According to r2SCAN, Ba2Mg2AsSbF2 (No. 99) has a calculated lowest direct band-gap energy E_dir of 1.533 eV. At the PBEsol level, zinc hafnium oxide (ZnHfO3) (No. 148) shows a calculated lowest direct band-gap energy E_dir of 4.194 eV. At the HSE06 level, LaAlSe2 (Cm) (at 6 GPa) (remark: doubtful) shows a calculated lowest direct band-gap energy E_dir of 0.986 eV. According to HSE06+D3, C10H5Cl2NO2 (No. 2) has a calculated lowest direct band-gap energy E_dir of 3.910 eV. According to LDA, zirconium tin platinum telluride (ZrSnPtTe6) (No. 8) (remark: doubtful: the gap is so narrow that the bands may be crossed or inverted) has a calculated lowest direct band-gap energy E_dir of 0.410 eV. According to HSEsol, calcium monoaluminate (No. 11) has a calculated lowest direct band-gap energy E_dir of 6.771 eV. According to HSE06+D3, CGa4Cl6O (No. 160) (at 1 GPa) has a calculated lowest direct band-gap energy E_dir of 3.689 eV. At the HSE06+D3(BJ) level, zirconium triselenide (No. 63) (at 3 GPa) shows a calculated lowest direct band-gap energy E_dir of 1.018 eV.